Computed values

Q: What does rev-vdW-DF2//r2SCAN+rVV10 give for the reaction SiH4 → SiH3* + H* (dissociative adsorption) on bare Au(111) facet (surface cell area 1.16 nm²) (remark: not checked against measurements)?
A: The pre-reaction adsorption energy, negative when bound is -0.23 eV, the energy of the product relative to the separated reactants is -0.15 eV and the best-site reaction energy, separated reactants to product (best of the sites found) is -0.25 eV.